Simulation summary

| formula | space group | system | theory | remark | relative enthalpy ΔH vs. the R3c polymorph [meV atom⁻¹] |
|---|---|---|---|---|---|
| cubic perovskite BiAlO₃ | No. 221 | under 2.5 GPa pressure | RPBE | doubtful: it includes the strain energy of another functional's geometry | 33.45 |